Computed values

| compound | space group | theory | electron mass (in the ab plane) [m_e] | electron mass (along c) [m_e] |
|---|---|---|---|---|
| PbMgCdF6 | P-31c | DFT-r2SCAN | 0.65 | 0.80 |